First-principles data

DFT (PBEsol) gives Pb₃Sn₃SeSTe₄ (P1) (m/n superlattice, m = 2, n = 2) a ΔHf of -0.37 eV atom⁻¹.

SCAN+rVV10 gives RuIrNi4Al2C (P4mm) (1 + 1 superlattice) an optical reflectivity at a wavelength of 589 nm of 57.85 %, an index of refraction at 589 nm of 2.635, an imaginary part of the refractive index at 589 nm of 3.434, an index of refraction at 193 nm of 2.104 and an imaginary part of the refractive index at 193 nm of 1.635.

WC predicts that EuFCl (P4/nmm) has a total magnetic moment per atom of 2.33 μB per atom.

Experiment gives Ti3Al (P63/mmc) a formation enthalpy of -100.4 kJ/mol, or -0.2602 eV/atom (300 K). r2SCAN meta-GGA gives Ti3Al (P63/mmc) a ΔHf of -0.31 eV atom⁻¹.

HSE06 hybrid DFT predicts that UAsS (P4/nmm) (remark: doubtful: it includes the strain energy of another functional's geometry) has a ΔHf of -1.54 eV atom⁻¹.

As measured, Lu2O3 (Ia-3) has a formation enthalpy of -452.8 kcal/mol (298 K, combustion calorimetry). DFT-LDA predicts that A-type Lu₂O₃ (remark: doubtful: it includes the strain energy of another functional's geometry) has a ΔHf of -3.81 eV atom⁻¹.

HSE06 hybrid DFT predicts that AlZnAuCuSc₄ (P3m1) (m/n superlattice, m = 3, n = 3) has a ΔHf of -0.50 eV atom⁻¹.

In the lab, YGe (Cmcm) shows a band gap of 0 eV (metallic, no gap). HSEsol+SOC predicts that CrB-type YGe (Cmcm) has a computed E_gap of 0.00 eV.

AM05 predicts that Zn₂CoMn (P4/mmm) has a N(E) within ~0.4 eV of EF of 0.700 states/eV per atom, a spin polarization near the Fermi level of -46.51 % and a largest local magnetic moment (spin contribution) of 3.058 μ_B.

PET-OMat-S (machine-learned potential) gives SiGeS₄ (Pc) (m/n superlattice, m = 2, n = 2) a volume per atom of 24.4 Å^3/atom.

SevenNet-0 (machine-learned potential) predicts that Sn₈CoMnOs₂ (P42₁2) (m/n superlattice, m = 2, n = 2) has an arithmetic mean of the Voigt and Reuss shear moduli of 15.21 GPa, a Young's modulus (Voigt–Reuss–Hill average) of 42.85 GPa, a ν (Hill average) of 0.408, a longitudinal wave velocity of the polycrystalline aggregate of 3.148 km s⁻¹, a transverse wave speed cT in a polycrystalline solid of 1.239 km s⁻¹ and an elastic Debye temperature θD of 153.6 K.

Measurements on SrTiO3 (Pm-3m) find a refractive index of 2.417 (at 580 nm). HSE06 hybrid DFT gives cubic SrTiO3 (Pm-3m) a photon energy at which the absorption coefficient reaches 10 μm⁻¹ of 4.154 eV, an index of refraction at 589 nm of 2.225, an imaginary part of the refractive index at 589 nm of 0.000 and an index of refraction at 193 nm of 2.168.

DFT (PBEsol) predicts that Ta₂YLaO₈ (P2) (m/n superlattice, m = 1, n = 1) has a me* of 1.63 m0.

DFT (PBEsol) gives Pd₃Ta (Pmmn) a N(E) within ~0.4 eV of EF of 0.519 states/eV per atom.

DFT-LDA predicts that Zr6PtPd (Pm-3) has a N(E) within ~0.4 eV of EF of 1.151 states/eV per atom.

PET-OMat-S (machine-learned potential) predicts that Mg3Cd3SeSTe4 (Cm) (1 + 1 superlattice) has a volume per atom of 32.0 Å^3/atom.

r2SCAN meta-GGA predicts that Ga₄P₂SbAs (Cm) (m/n superlattice, m = 1, n = 1) has a D_calc of 4.880 g/cc, an average nearest-neighbor distance ⟨dNN⟩ of 2.415 angstrom, an a-axis length of 14.90 angstrom, a b of 4.000 angstrom, a c of 6.930 angstrom and a lattice parameter β (conventional cell) of 117.7 degrees.

revTPSS gives LaBrClI (Pm) (m/n superlattice, m = 1, n = 1) (remark: doubtful) a me* of 3.25 m0.

RPA@r2SCAN predicts that GaWNb (I4mm) has a ΔHf of -0.08 eV atom⁻¹.

SOGGA gives BiGd₄SbO₄ (Pmmn) (m/n superlattice, m = 2, n = 2) a N(E) within ~0.4 eV of EF of 0.137 states/eV per atom, a spin polarization near the Fermi level of -9.04 % and a largest local magnetic moment (spin contribution) of 6.771 μ_B.

DFT (PBEsol) gives Zn₄AuCuPt₂La₂ (P-4m2) (m/n superlattice, m = 1, n = 1) a ΔHf of -0.59 eV atom⁻¹.

r2SCAN+D3(BJ) predicts that AlGaSeS (P3m1) has a computed E_gap of 1.65 eV.

r2SCAN meta-GGA gives NbTaAs₄ (P2/m) (m/n superlattice, m = 1, n = 1) a volume per atom of 18.1 Å^3/atom.

r2SCAN meta-GGA predicts that Sr₄CaCdN₂Bi₂ (P4/mmm) (m/n superlattice, m = 2, n = 2) has a ΔHf of -0.93 eV atom⁻¹.

r2SCAN meta-GGA gives Hf4CuZnGa2 (R-3m) a N(E) within ~0.4 eV of EF of 0.553 states/eV per atom.

r2SCAN+rVV10+SOC predicts that a 2D form of CrSCl has a total magnetic moment per atom of 1.00 μB per atom.

SevenNet-0 (machine-learned potential) gives CaPb2Se3 (Immm) an elastic Debye temperature θD of 196.7 K.

r2SCAN meta-GGA gives GaInAg₄ (C2/m) (m/n superlattice, m = 2, n = 2) a D_calc of 9.514 g/cc, an average nearest-neighbor distance ⟨dNN⟩ of 2.849 angstrom, an a-axis length of 5.157 angstrom, a b of 8.794 angstrom, a c of 9.482 angstrom and a lattice parameter β (conventional cell) of 90.26 degrees.

HSE06 hybrid DFT predicts that C15 TiCo2 (Fd-3m) (remark: doubtful: it includes the strain energy of another functional's geometry) has a ΔHf of 0.27 eV atom⁻¹.

HSEsol predicts that Ba₂KCsSb₂ (P-3m1) (m/n superlattice, m = 1, n = 1) has a computed E_gap of 0.75 eV.

DFT (PBEsol) gives AgCuPd₄Fe₂ (P4/mmm) (m/n superlattice, m = 2, n = 2) a N(E) within ~0.4 eV of EF of 0.715 states/eV per atom, a spin polarization near the Fermi level of -48.98 %, a largest local magnetic moment (spin contribution) of 2.986 μ_B, an E_MAE (easy axis > 0) of -0.009 meV per atom, a magnetocrystalline anisotropy constant K (K > 0 for an easy axis) of -0.100 MJ/m³ and an orbital moment of the most magnetic element of 0.067 μ_B.

DFT (PBEsol) gives GaAlCu₂O₄ (P-3m1) (m/n superlattice, m = 1, n = 1) a me* of 0.55 m0.